Simulation summary

Crystal	Symmetry	System	Theory	Remark	Result
Al1 In1 Sb2	R3m, #160	+1.6% uniaxial strain along [11-20]	HSEsol	-	calculated band gap 0.85 eV
Mo1 S4 V1 W1	Cm, #8	-	HSE	not the ground state	density of states within about 0.4 eV of the Fermi level 0.174 states/eV per atom; spin polarisation near the Fermi level -2.17 %; largest spin moment on one atom 2.493 μB; energy of mixing from VMo2S4 and VW2S4 in the C2/m structure -5.729 meV/atom
Au1 Y4 Zn1	P4/mmm, #123	-	LDA	-	density of states within about 0.2 eV of the Fermi level 1.499 states/eV per atom
In1 N3 Sc2	I4/mmm, #139	+2.25% biaxial strain in the (001) plane	r²SCAN	-	lattice constant a 3.295 Å; lattice constant c 13.53 Å; density 5.578 g/cm³; mean distance to the nearest neighbour 2.223 Å; shortest distance from Sc to its first shell of neighbours 2.191 Å; longest distance from Sc to its first shell of neighbours 2.330 Å